Calculated properties

Q: What does r²SCAN+rVV10 give for HCl-covered rutile TiO<sub>2</sub>(110) (5.2 HCl/nm², initially bare) (A = 1.15 nm² per surface cell) (remark: a rebuilt layer, which a real surface needn't reach; from a provisional projection; sensitive to the slab's thickness)?
A: The avg. ICOHP (O–Ti back bonds, intact), before modification, surface O binding 1 added H is -6.06 eV and the post-modification mean ICOHP of surviving back bonds to Ti at surface O bonded to 1 added H is -3.88 eV.